At the r²SCAN level, intermetallic ZrAu$_{2}$Al [P6$_{3}$/mmc, hexagonal] shows a formation energy from the elements of -0.61 eV per atom.

According to MACE-MPA-0 (machine-learned potential), Pb4SnSe2Te3 [Imm2] has a formation energy from the elements of -0.45 eV per atom.

At the MS-B86bl level, a sheet of ZrTeS4 [C2/m] (1 layer) (remark: doubtful: it includes the strain energy of another functional's geometry) shows a formation energy from the elements of -0.72 eV per atom.

According to PET-OMat-S (machine-learned potential), Y2PdGa [P4/mmm] has a formation energy from the elements of -0.75 eV per atom.

According to BLYP, intermetallic TiCo$_{2}$Al$_{2}$ [R3m, rhombohedral] (remark: doubtful: it includes the strain energy of another functional's geometry) has a formation energy from the elements of -0.18 eV per atom.

According to PET-OMat-S (machine-learned potential), ordered Cd$_{0.8}$Zn$_{0.2}$S$_{0.8}$Te$_{0.2}$ [Imm2, orthorhombic] has a formation energy from the elements of -0.60 eV per atom.

At the vdW-DF level, In$_{2}$Sb$_{4}$Te$_{9}$ [Cm, monoclinic] (remark: doubtful: it includes the strain energy of another functional's geometry) shows a formation energy from the elements of -0.10 eV per atom.

At the HSE level, A15 V3Si [Pm-3n] shows a formation energy from the elements of -0.56 eV per atom. As measured, it has a formation enthalpy of -36 kcal/mol, or -0.39 eV/atom (298 K).

According to HSE, ordered In$_{1.5}$Ga$_{0.5}$S$_{3}$ [P1, triclinic] has a formation energy from the elements of -0.67 eV per atom.

According to GGA-PBEsol, Zn$_{3}$STe$_{2}$ [Imm2, orthorhombic] has a formation energy from the elements of -0.51 eV per atom.

According to PBEsol+D3(BJ), a sheet of ordered In$_{0.5}$Ga$_{0.5}$Se$_{0.75}$Te$_{0.25}$ [Pm, monoclinic] (1 layer thick) (remark: doubtful: it includes the strain energy of another functional's geometry) has a formation energy from the elements of -0.28 eV per atom.

At the r²SCAN level, intermetallic Pt$_{5}$Zn [P4/mmm, tetragonal] shows a formation energy from the elements of -0.21 eV per atom.

At the MACE-MPA-0 (machine-learned potential) level, BaRuO4 [I41/a] (remark: not the ground state) shows a formation energy from the elements of -1.76 eV per atom.

According to r²SCAN, intermetallic MoIr$_{5}$ [C2/m, monoclinic] has a formation energy from the elements of -0.20 eV per atom.

At the PET-OMAD-S (machine-learned potential) level, LaCuGa [P-62m] shows a formation energy from the elements of -0.46 eV per atom.

At the r2SCAN+D3(BJ) level, BiSbTe$_{3}$ [Pmn2$_{1}$, orthorhombic] shows a formation energy from the elements of -0.16 eV per atom.

According to AM05, intermetallic Pt$_{3}$Ni$_{4}$Al$_{7}$ [P4/mmm, tetragonal] has a formation energy from the elements of -0.79 eV per atom.

According to r²SCAN, ordered Mg$_{0.5}$Hg$_{0.5}$I [R$\bar{3}$m, rhombohedral] has a formation energy from the elements of -0.96 eV per atom.

At the LDA level, In$_{2}$Bi$_{3}$Sb (indium bismuth antimonide) [P$\bar{6}$m2, hexagonal] shows a formation energy from the elements of 0.08 eV per atom.

According to LDA, LaVN$_{2}$ (lanthanum vanadium nitride) [P3$_{1}$21, trigonal] (remark: doubtful: it includes the strain energy of another functional's geometry) has a formation energy from the elements of -1.56 eV per atom.

At the GGA-PBEsol level, intermetallic CoAuCuSn$_{3}$ [P$\bar{3}$m1, trigonal] shows a formation energy from the elements of -0.13 eV per atom.

According to BLYP, IrBiSb (iridium bismuth antimonide) [P2$_{1}$/c, monoclinic] (remark: doubtful: it includes the strain energy of another functional's geometry) has a formation energy from the elements of -0.12 eV per atom.

According to r²SCAN, intermetallic Nb$_{2}$W$_{2}$Mo$_{3}$ [C2/m, monoclinic] has a formation energy from the elements of -0.08 eV per atom.

At the GGA-PBEsol level, intermetallic Pd$_{8}$AgGa$_{2}$ [C2/m, monoclinic] shows a formation energy from the elements of -0.36 eV per atom.